Simulation summary

compound	symmetry	method	E$_{form}$ [eV atom⁻¹]
RbCuO	I4/mmm, #139	r²SCAN	-1.06
K$_{2}$(NO$_{2}$)(NO$_{3}$)	Cm, #8	r2SCAN+rVV10	-1.06
monoclinic LaTaO4	P21/c	r²SCAN	-3.52
Tb$_{3}$Ni$_{2}$B$_{2}$N$_{3}$	I4/mmm, #139	r²SCAN	-1.37
C40 TaGe$_{2}$	-	r²SCAN	-0.20
CuHf$_{6}$N$_{4}$	Cmcm, #63	r²SCAN	-1.47
RbAlTe2	I4/mcm	r2SCAN+rVV10	-0.96
MnZn$_{15}$	P$\bar{6}$m2, #187	r²SCAN	-0.02
Ag$_{16}$AuSn$_{7}$Te$_{8}$S$_{16}$	Cm, #8	r2SCAN+rVV10	-0.19
LiInCr$_{4}$S$_{8}$	F$\bar{4}$3m, #216	r2SCAN+U	-0.99
Pt$_{2}$Ga$_{3}$	P$\bar{3}$m1, #164	PBEsol	-0.61
Al$_{3}$BC$_{3}$	P6$_{3}$cm, #185	r²SCAN	-0.23